Simulation summary

compound & theory & remark & specific resistance [fΩ m²] & electron reflection coefficient R (mean), (554) side incidence [%] & electron reflection coefficient R (mean), ($\bar{1}$$\bar{1}$8) side incidence [%] & Landauer conductance per unit area [×10¹⁵ S/m²] \\
\hline
Σ11 (554)/(-1-18)[1-10] asymmetric tilt grain boundary in bcc Mo & LAK + Landauer transport & the same calculation in r2SCAN missed its lab check & 1.16 & 57.2 & 58.4 & 0.4967 \\